First-principles data

We ran r2SCAN on DyIrSi (space group #62) (remark: without LO-TO splitting) and found that its top optical phonon is 363 cm-1.
We ran r2SCAN on CoGe2 (space group #140) and found that its percent change of axes for 1 percent of volume (a) is 0.31 and its percent change of axes for 1 percent of volume (c) is 0.38.
When mobile holes (h⁺) in KZnB3O6 (space group #2) is calculated with HSE06 with spin–orbit coupling, the highest power factor over relaxation time (300 K) is 12 ×10¹⁰ W/(m K² s), the highest power factor over relaxation time (600 K) is 18 ×10¹⁰ W/(m K² s) and the highest power factor over relaxation time (900 K) is 19 ×10¹⁰ W/(m K² s).
When PuPO4 monazite is calculated with r2SCAN and HSE06, the strongest infrared line is 1014 cm-1, the strongest infrared line's intensity is 945 km/mol, the total infrared intensity is 4790 km/mol and the highest polar longitudinal frequency is 1166 cm-1.
When Mn(N2H5)2(SO4)2 (space group #2) is calculated with r2SCAN+U+rVV10, the vibrational free energy (50 K) is 195 meV/atom, the vibrational free energy (100 K) is 194 meV/atom, the vibrational free energy (200 K) is 188 meV/atom, the vibrational free energy (298 K) is 178 meV/atom, the vibrational free energy (600 K) is 124 meV/atom and the vibrational free energy (1000 K) is 13 meV/atom.
We ran r2SCAN on NiAs-type NiBi (remark: without LO-TO splitting) and found that its top optical phonon is 208 cm-1.
When mobile holes (h⁺) in CoAuS2 (space group #166) is calculated with r2SCAN with spin–orbit coupling (remark: The undoped crystal's own electrons and holes change the coefficient by 10 μV/K or more up to 10¹⁹ per cm³ at 600 K and up to 10²⁰ at 900 K, and the second set's often at heavier doping and lower temperature too. Those values, of which some even have their sign reversed, hang on the gap, and on giving electrons and holes the same relaxation time. r2SCAN usually makes a gap too narrow. HSE06 gives these bands a gap of 1.19 eV), the highest power factor over relaxation time (with a coefficient of at least 100 microvolt per K, 300 K) is 6.3 ×10¹⁰ W/(m K² s).
When ZrTeSe4 (space group #10) is calculated with r2SCAN and r2SCAN+rVV10, the highest polar longitudinal frequency is 246 cm-1.